{"compound": "K3TaSe4", "space_group": "I-42m, #121", "method": "GGA-PBEsol", "Voigt–Reuss–Hill shear modulus [GPa]": 1.67, "VRH Young's modulus [GPa]": 4.83, "C11 [GPa]": 20.59, "C12 [GPa]": 13.00, "C13 [GPa]": 13.52}